Simulation summary

compound  space group  theory  result
LaNi3Si2  P63/mmc  DFT-r2SCAN  5d orbital population per La atom (occupied states) 2.3; E<sub>F</sub>-referenced center of mass of the occupied La 5d partial DOS -2.30 eV; 4f orbital population per La atom (occupied states) 0.2; E<sub>F</sub>-referenced center of mass of the occupied La 4f partial DOS -1.75 eV; 3d orbital population per Ni atom (occupied states) 8.9; E<sub>F</sub>-referenced center of mass of the occupied Ni 3d partial DOS -2.17 eV
ZnIn<sub>2</sub>Ga<sub>2</sub>  P4/mbm, no. 127  DFT-r2SCAN  optical absorption per unit volume of a small spherical particle in water between 400 and 700 nm 4.0 μm²/μm³; optical absorption per unit volume of a small spherical particle in water between 700 and 1350 nm 0.98 μm²/μm³